Calculated properties

monoclinic ScYTa<sub>2</sub>O<sub>8</sub> (space group P2) / PBEsol / shear modulus (Hill average): 48.41 GPa / Young's modulus (Hill average): 129.5 GPa / Poisson's ratio (Hill average): 0.338 / longitudinal speed of sound in a polycrystal: 5.248 km/s / transverse speed of sound in a polycrystal: 2.598 km/s
cubic Mg<sub>2</sub>ScAu (space group F-43m) / rev-vdW-DF2 / volume: 19.3 Å³ per atom
monoclinic ordered NbTe<sub>1.25</sub>S<sub>0.75</sub> (space group Cm) / r2SCAN+D3(BJ) / density: 6.246 g/cm³ / mean distance to the nearest neighbour: 2.600 Å / lattice constant a: 12.25 Å / lattice constant b: 7.102 Å / lattice constant c: 6.769 Å / β of the conventional cell: 93.05 °
hexagonal PtNi<sub>5</sub> (space group P-6m2), +1.5% biaxial strain in the (0001) plane, other dimensions held / PBEsol+DMFT / largest lasting moment of a d shell in the paramagnet: 0.451 μB / largest instantaneous moment of a d shell: 1.053 μB / mass enhancement of the quasiparticles: 2.549
tetragonal Ni<sub>2</sub>CuAl (space group I4/mmm) / MACE-MPA-0 (machine-learned potential) (remark: without LO-TO splitting) / highest zone-center phonon frequency: 297 cm⁻¹
V2Ru3Zn (space group P4/mmm) / HSE06 / bulk modulus: 243 GPa
Sr3As2 (space group P-3m1) / LDA / computed smallest direct gap: 0.747 eV
monoclinic La<sub>2</sub>Y<sub>2</sub>PSbBi<sub>2</sub> (space group P2/m), +1.2% biaxial strain in the (100) plane / HSE06 / density of states within about 0.2 eV of the Fermi level: 0.088 states/eV per atom / energy relative to the unstrained cell: 2.785 meV/atom / mean in-plane stress, positive in tension: 1.157 GPa
tetragonal BaGa<sub>3</sub>Mg (space group I4mm) / r²SCAN / volume: 24.1 Å³ per atom
tetragonal Ga<sub>4</sub>GeAs<sub>2</sub>Se (space group I-42m) / GW (G₀W₀@HSE06) / computed smallest direct gap: 1.635 eV
cubic K<sub>2</sub>TiTaO<sub>6</sub> (space group Fm-3m) / PBEsol / Poisson's ratio (Hill average): 0.249 / longitudinal speed of sound in a polycrystal: 7.651 km/s / transverse speed of sound in a polycrystal: 4.425 km/s / elastic Debye temperature: 632.8 K
orthorhombic ordered BaS<sub>0.2</sub>Se<sub>0.8</sub> (space group Immm) / AM05 / hole mass (harmonic mean over directions): 0.510 m_e